According to r2SCAN meta-GGA, an YScSb2(11-20) slab (P-3m1, no. 164) (12.6 Å slab) has a density of states N(E) averaged over approximately EF ± 0.2 eV of 0.131 states/eV per atom.
At the HSE06 hybrid DFT level, a neutral N-site vacancy (v_{N}) in TiV2N (P4/nmm, no. 129) (32-atom supercell) shows a density of states N(E) averaged over approximately EF ± 0.4 eV of 0.643 states/eV per atom.
At the HSE06 hybrid DFT level, a Ca3TaN3(001) slab (Cmcm, no. 63) (10.2 Å slab) shows a theoretical lowest direct band-gap energy E_dir of 1.136 eV.
According to DFT-LDA, a neutral Mg-site vacancy (VMg) in ordered Rb0.5K0.5MgBi (P4mm, no. 99) (24-atom supercell, referenced to the pure elements) (remark: doubtful: it includes the strain energy of another functional's geometry) has a formation energy of 2.23 eV.
According to r2SCAN meta-GGA, a HfRhNiSn(110) slab (F-43m, no. 216) (6.7 Å slab) has a γ_surf of 1.47 J m-2.
According to r2SCAN meta-GGA, a Nb2MoGa2(101) slab (P4/mbm, no. 127) (7.8 Å slab) has a theoretical E_gap of 0.00 eV.
At the optPBE-vdW level, a cerium gallate(001) slab (Pnma, no. 62) (8.1 Å slab) shows an electron work function of 3.62 eV.
At the DFT (PBEsol) level, Fe2Au4Pd3 (C2/m) shows a ΔEf of -0.02 eV/atom.
At the DFT (PBEsol) level, HfNi2Te3 (C2/m, no. 12) shows a Debye characteristic temperature from elastic data of 213.5 K.
According to DFT-LDA, Ni substituting for Co (NiCo) in TaCoGe (F-43m, no. 216) (sublattice concentration 1/8) (remark: doubtful: it includes the strain energy of another functional's geometry) has an energy of substitution of 0.96 eV.
According to DFT (PBEsol), RbSn2Cl5 (I4/mcm, no. 140) (remark: doubtful) has an average high-frequency dielectric constant of 4.348 and a directionally averaged long-wavelength refractive index of 2.085.
At the TPSS level, a sheet of WMoSTe3 (P21/m) (1 layer) (remark: doubtful) shows a valence band maximum below the vacuum level of 5.22 eV.
According to r2SCAN+SOC, the (100) surface of MgLaGa2Al (I-4m2) (4.3 Å film) (remark: doubtful: it includes the strain energy of another functional's geometry) has a γ_surf of 1.08 J m-2.
According to r2SCAN meta-GGA, an In3Al2N2P3(11-20) slab (R3m, no. 160) (7.6 Å slab) has a γ_surf of 0.83 J m-2.
At the DFT (PBEsol) level, a neutral O vacancy (site 3 of 4) in SrCaU2O8 (P2/m) (24-atom cell) shows a total spin moment per cell of 2.001 μB.
At the r2SCAN+SOC level, a Ti4InGeC2(11-20) slab (P-6m2, no. 187) (6.2 Å slab) shows a density of states N(E) averaged over approximately EF ± 0.2 eV of 0.647 states/eV per atom.
According to rVV10, Sc substituting for Hf in HfS3 (P21/m) (1 in 8) has a theoretical max. energy gap near EF of 1.107 eV and a theoretical gap between the highest occupied and lowest unoccupied levels of 0.000 eV. When undoped HfS3 (ZrSe3 type, P21/m) is measured, the optical gap is 2.8 eV (optical absorption).
According to HSE06 hybrid DFT, SrPb3Ba2B2N6 (I4mm, no. 107) has a theoretical E_gap of 0.77 eV.
At the HSE06 hybrid DFT level, a neutral Te antisite on the Sn site (TeSn) (site 1 of 2) in PbSn2HgTe4 (P2/m, no. 10) (32-atom supercell, referenced to the pure elements) (remark: doubtful: it includes the strain energy of another functional's geometry) shows a formation energy of 0.90 eV.
According to MACE-MPA-0 (machine-learned potential), BeZnSe2 (Pmc2_1, no. 26) has a ΔEf of -0.74 eV/atom.
At the WC level, CuAgAl2S2Te2 (P1, no. 1) shows an electron effective mass of 0.16 mₑ.
According to r2SCAN meta-GGA, a neutral Sn antisite on the Pd site (SnPd) in Ba2Pd6SnP (R-3m, no. 166) (30-atom supercell, referenced to the pure elements) has a formation energy of 1.02 eV.
At the r2SCAN meta-GGA level, Pt substituting for Ga (PtGa) in digallium pentatelluride (I4/m, no. 87) (sublattice concentration 1/8) shows an energy of substitution of 1.77 eV.
According to HSE06 hybrid DFT, Zn substituting for Mg (ZnMg) (5-fold site) in Mg5Si3 (I4/mcm, no. 140) (sublattice concentration 1/40) (remark: doubtful: the cell isn't fully relaxed) has an energy of substitution of 0.61 eV.
At the DFT (PBEsol) level, Na substituting for Li (NaLi) in RbLiZnO2 (I-4m2, no. 119) (sublattice concentration 1/5) shows an energy of substitution of 1.69 eV.
At the DFT-LDA level, a slab model of the (100) surface of ZrCoPt2 (thickness ≈ 8 Å, indexed as {110} in the underlying tetragonal cell, Ir substituted for the outermost Co) shows a theoretical E_gap of 0.00 eV.
According to HSE06 hybrid DFT, a slab model of the (100) surface of CaCo2P2 (≈8-Å-thick layer with the outermost Ca substituted by Mg, indices in the ordered crystal's lattice basis) has a density of states N(E) averaged over approximately EF ± 0.2 eV of 0.403 states/eV per atom.
At the HSE06 hybrid DFT level, Co2TeO3Cl2 (P21/m) shows a maximum local spin moment of 2.662 μB.
According to r2SCAN meta-GGA, a CaVB4(11-20) slab (P6/mmm, no. 191) (6.1 Å slab) has an electron work function of 3.57 eV.
According to HSE06 hybrid DFT, thallium monobromide (P6_3/mmc, no. 194) has a theoretical E_gap of 2.96 eV. In the lab, TlBr (CsCl type, Pm-3m) shows a band gap of 2.68 eV.
According to DFT (PBEsol), Ag substituting for Cu (AgCu) in Sc8PdCu2 (C2/m, no. 12) (x_Ag = 12.5%) has a density of states N(E) averaged over approximately EF ± 0.4 eV of 0.999 states/eV per atom.
At the r2SCAN meta-GGA level, Cs2CuAuCl2Br4 (I4/mmm) shows a direction-averaged hole mass mh (harmonic mean) of 0.294 mₑ.